Calculated properties

When WNiRh (Amm2) (1 + 1 superlattice) is calculated with r²SCAN, the mean distance from Ni to its 12 nearest neighbours is 2.653 Å. We ran r²SCAN on C11b TaNi₂ (remark: doubtful: the result may have an error that comes from the set-up or the analysis) and found that its mean distance from Ni to its 12 nearest neighbours is 2.680 Å. We ran r²SCAN on Ta2NiRh (Pmm2) (3 + 3 superlattice) and found that its mean distance from Ni to its 12 nearest neighbours is 2.735 Å.